DFT results

With HSEsol, we obtain for platinum at the iridium position (PtIr) (site 1 of 3) in La2Ir4RhGe3 (C222, no. 21) (1/12 substitution) a density of states within about 0.4 eV of the Fermi level of 0.430 states/eV per atom.

With LDA, we obtain for Ag substituting for Cu (site 1 of 2) in Au5Cu3 (P4/mmm) (8.33% Ag) a density of states within about 0.4 eV of the Fermi level of 0.292 states/eV per atom.

Calculations on HfZr3N2 (P-3m1) with r²SCAN yield a density of states within about 0.4 eV of the Fermi level of 0.669 states/eV per atom.

With OFR2, we obtain for TiV3O6 (R3, no. 146) a density of states within about 0.4 eV of the Fermi level of 0.498 states/eV per atom, a spin polarisation near the Fermi level of 66.33 % and a largest spin moment on one atom of 2.075 μB.